formula  symmetry  functional  result
TlCdI$_{3}$  Pnma, no. 62  r2SCAN+rVV10 shifted to the HSE06 gap  refractive index extrapolated to infinite wavelength 2.38; high-frequency dielectric constant 5.69; refractive index n (λ = 589 nm) 2.54; long-wavelength refractive-index anisotropy 0.025; birefringence (λ = 589 nm) 0.031; Abbe no. 11
LiHI  C2/m, no. 12  r2SCAN shifted to the HSE06 gap + spin-orbit coupling  refractive index extrapolated to infinite wavelength 1.70; high-frequency dielectric constant 2.90; refractive index n (λ = 589 nm) 1.74; long-wavelength refractive-index anisotropy 0.038; birefringence (λ = 589 nm) 0.042; Abbe no. 29
ZrS$_{4}$Cl$_{6}$  P$\bar{1}$, no. 2  r2SCAN+rVV10 shifted to the HSE06 gap  refractive index extrapolated to infinite wavelength 2.31; high-frequency dielectric constant 5.34; refractive index n (λ = 589 nm) 2.70; long-wavelength refractive-index anisotropy 0.553; birefringence (λ = 589 nm) 0.843; direct optical absorption onset E$_{onset}$ at 1 μm⁻¹ 2.23 eV
C$_{22}$H$_{24}$N$_{4}$O$_{4}$Zn  P$\bar{1}$, no. 2  r2SCAN+rVV10 shifted to the HSE06 gap  refractive index extrapolated to infinite wavelength 1.81; high-frequency dielectric constant 3.26; refractive index n (λ = 589 nm) 1.89; long-wavelength refractive-index anisotropy 0.426; birefringence (λ = 589 nm) 0.545; Abbe no. 11
CsMg$_{4}$AsP$_{2}$  P4/mmm, no. 123  r2SCAN+rVV10 shifted to the HSE06 gap  refractive index extrapolated to infinite wavelength 2.53; high-frequency dielectric constant 6.41; refractive index n (λ = 589 nm) 2.78; long-wavelength refractive-index anisotropy 0.035; birefringence (λ = 589 nm) 0.058; direct optical absorption onset E$_{onset}$ at 1 μm⁻¹ 2.64 eV
C11H11NO5Zn  P21  r2SCAN+rVV10 shifted to the HSE06 gap  refractive index extrapolated to infinite wavelength 1.68; high-frequency dielectric constant 2.83; refractive index n (λ = 589 nm) 1.71; long-wavelength refractive-index anisotropy 0.174; birefringence (λ = 589 nm) 0.196; Abbe no. 31
BaCu$_{3}$Ti$_{4}$O$_{12}$  Im$\bar{3}$, no. 204  r2SCAN shifted to the HSE06 gap  refractive index extrapolated to infinite wavelength 2.38; high-frequency dielectric constant 5.66; refractive index n (λ = 589 nm) 2.49; Abbe no. 16; direct optical absorption onset E$_{onset}$ at 1 μm⁻¹ 3.53 eV; calculated onset–gap separation (E$_{onset}$ − E$_{gap}$) 0.29 eV
GaNb(PO$_{4}$)$_{2}$(SO$_{4}$)  Cc, no. 9  r2SCAN shifted to the HSE06 gap  refractive index extrapolated to infinite wavelength 1.73; high-frequency dielectric constant 3.00; refractive index n (λ = 589 nm) 1.77; long-wavelength refractive-index anisotropy 0.041; birefringence (λ = 589 nm) 0.049; Abbe no. 27